DFT results

Within B3LYP-D4/C-PCM with no outer waters, aqueous [WO2(C2H3O2)(OH)3]²⁻ (distorted octahedral, singlet, ligand bound by 1 carboxyl O; ligand, in any protonation state: acetate) is found to have a W–O(carboxyl) distance of 2.335 angstrom, a shortest bond length from W to oxo of 1.751 Å, a longest bond length from W to oxo of 1.772 Å, a length of the shortest W–OH bond of 1.958 angstrom and a largest W–O(hydroxido) bond distance of 2.059 angstrom.

aqueous-phase [WO2(C2H4O2)(OH)2(H2O)] (distorted octahedral, singlet, ligand bound by 1 carboxyl O, protonated at carboxyl O; ligand, in any protonation state: acetate) was studied in B3LYP-D4/C-PCM with no outer waters, where its W–O(carboxyl) distance equals 2.349 angstrom, its shortest bond length from W to oxo equals 1.729 Å, its longest bond length from W to oxo equals 1.763 Å, its d(W–OH) equals 1.931 angstrom and its length of the W–O(aqua) bond equals 2.319 angstrom.